At the HSE06 level, Pt2PdSbTe (space group P2_1/m) (remark: doubtful: it includes the strain energy of another functional's geometry) shows a heat of formation of -0.42 eV per atom.

According to PET-OMAD-S (machine-learned potential), Sn5AgCu3 (space group I-4m2) has a heat of formation of 0.00 eV per atom.